First-principles data

compound & system & method & remark & electron affinity (EA) [eV] \\
\hline
CaMgSbI & sheet, two layers, turned 180°, I over I & LDA & - & 3.95 \\
calcium indium sulfide (Ca₂In₂S₅) & two-dimensional crystal, two layers, turned 180°, S over S & rVV10 & - & 5.20 \\
ordered GeSe₀.₅Te₀.₅ & two-dimensional crystal, two layers, turned 180°, Se over Te & mTASK & doubtful & 2.69 \\
TlCaSCl & two-dimensional crystal, two layers, parallel, Tl over S & r2SCAN+rVV10 & doubtful & 6.03 \\
GeP & two-dimensional crystal & rVV10 & - & 4.73 \\
scandium selenide (Sc₂Se₃) & two-dimensional crystal, two layers, parallel, Se over Sc & mTASK & - & 4.32 \\
NpO₂F₂ & two-dimensional crystal & HSE06 & - & 6.07 \\
NbS₂H & two-dimensional crystal, two layers, turned 180°, S over Nb & TASK & - & 4.15 \\
PbAt₂ & two-dimensional crystal, two layers, parallel, At over a deeper At & TASK & - & 2.96 \\
magnesium gallium sulfide (Mg₂Ga₂S₅) & two-dimensional crystal, two layers, turned 180°, S over S & HISS & - & 3.47 \\
NiO2 & sheet & HSE06+D3 & - & 6.72 \\
ZnPbSeTe & two-dimensional crystal, two layers, turned 180°, Se over Zn & r2SCAN+D3(BJ) & doubtful & 4.28 \\
ordered In₀.₅Ga₀.₅Se & two-dimensional crystal & HSE06+D3(BJ) & doubtful & 3.86 \\
ordered AgBr₀.₅I₀.₅ & two-dimensional crystal, two layers, turned 180°, I over Br & HSE06@PBE & doubtful & 4.49 \\
VSe₂H & two-dimensional crystal, two layers, turned 180°, Se over H & TASK & - & 4.13 \\
BSe & two-dimensional crystal, two layers, turned 180°, Se over Se & r2SCAN+rVV10 & - & 2.99 \\
HfSSe & two-dimensional crystal, two layers, parallel, Se over S & PBE0@PBE & doubtful & 4.32 \\
gallium selenide (GaSe) & two-dimensional crystal, two layers, parallel, Se over Se & HSEsol & - & 3.73 \\
Po₃Bi₂ & two-dimensional crystal & rev-vdW-DF2 & - & 4.64 \\
In2SeS & sheet & r2SCAN+D3(BJ) & doubtful & 4.21 \\
GaAlSeS & sheet, two layers, parallel, Se over S & HSE06+D3 & doubtful & 3.21 \\
SiP & sheet, two layers, parallel, P over Si & HSEsol & - & 4.44 \\
Sb2SSe2 & sheet, two layers, turned 180°, Se over Se & MGGAC & - & 4.68 \\
tin zinc sulfide (SnZnS₂) & two-dimensional crystal & rVV10 & doubtful & 3.30 \\